{"compound": "cubic BN (F-43m) doped with C on 1.56% of the B sites (1.3×10²¹ cm⁻³)", "system": "neutral dopant in a 3m configuration, repeated periodically, cell clamped at the dopant-free r2SCAN lattice, SO coupling ignored", "method": "r2SCAN", "remark": "not checked against measurements", "calculated average minority-spin in-gap impurity band energy relative to the VBM [eV]": 0.08, "calculated E_bottom(in-gap impurity band, minority spin) − E_VBM [eV]": -0.15, "calculated upper edge of the minority-spin impurity band in the gap, measured from the valence band maximum [eV]": 0.35, "fractional occupancy of the in-gap impurity band in the minority-spin channel [%]": 100, "fraction of the minority-spin in-gap impurity band localized on C [%]": 4, "proportion of the impurity-induced minority-spin gap states on the carbon atom's nearest neighbours [%]": 39}
{"compound": "SiGe (F-43m) at a substitutional N doping level of 2.2×10²⁰ cm⁻³ (Ge-site dopant fraction x = 0.926%)", "system": "alloy with chemical order, periodic uncharged dopants, r2SCAN-optimized lattice of the undoped material, site-symmetry group 3m, spin-orbit effects ignored", "method": "LAK on r2SCAN geometries", "remark": "not checked against measurements", "calculated average minority-spin in-gap impurity band energy relative to the VBM [eV]": 1.04, "calculated E_bottom(in-gap impurity band, minority spin) − E_VBM [eV]": 0.89, "calculated upper edge of the minority-spin impurity band in the gap, measured from the valence band maximum [eV]": 1.08, "fractional occupancy of the in-gap impurity band in the minority-spin channel [%]": 0.0, "fraction of the minority-spin in-gap impurity band localized on N [%]": 9, "proportion of the impurity-induced minority-spin gap states on the nitrogen atom's nearest neighbours [%]": 28}